Task: estimate the HSE06+D3(BJ) result for Si replacing C (Si$_{\mathrm{C}}$) in ZnC (zinc carbide) (P$\bar{3}$m1) (1 in every 18 substituted).
Answer: substitutional energy 2.98 eV

Q: What does MACE-MPA-0 (machine-learned potential) give for a neutral Cd-on-Sn antisite in Cd3ZnSn2O8 (Imm2) (28-atom cell, from the pure elements)?
A: The formation enthalpy is 3.88 eV.

Task: estimate the HSE06 result for a (001) slab of LaRhSi$_2$ (lanthanum rhodium silicide) (Cmcm) (film 8.4 angstroms in thickness).
Answer: calculated band-gap energy 0.00 eV
When bulk LaRhSi2 (oC16 (CeNiSi2 type), Cmcm) is measured, the band gap is 0 eV (a metal, no gap).

Task: estimate the HSE06 result for a (010) slab of Tl$_5$F$_3$Br$_2$ (C2/m) (film 8.6 angstroms in thickness).
Answer: E$_{vac}$ − E$_{VBM}$ 5.90 eV

Task: estimate the PBEsol result for Mn$_8$In intermetallic (I4/mmm).
Answer: formation energy 0.12 eV/atom

Q: What does r²SCAN+rVV10 give for a neutral Mn-on-Ti antisite defect (Mn$_{\mathrm{Ti}}$) in TiMn$_2$Al intermetallic (Fm$\bar{3}$m) (32-atom supercell) (remark: doubtful: the run may have ended in a false, metastable or unconverged electronic or spin state)?
A: The electronic DOS in a window of about ±0.4 eV centered on the Fermi energy is 0.618 states/eV per atom, the DOS spin polarization near E$_F$ is -4.55 %, the net spin magnetic moment per cell is 29.42 μ_B and the largest atomic spin magnetic moment is 2.604 μ_B.

Q: What does LDA give for Tl$_2$MnGeCl$_6$ (R$\bar{3}$) (remark: not the ground state; doubtful)?
A: The average electron effective mass is 0.78 m_0.

Task: estimate the PBEsol result for As replacing N (As$_{\mathrm{N}}$) (next to 3 Mo and 3 V) in V$_3$Mo$_5$N$_8$ (vanadium molybdenum nitride) (P$\bar{3}$m1) (1 in every 16 substituted).
Answer: substitutional energy 4.04 eV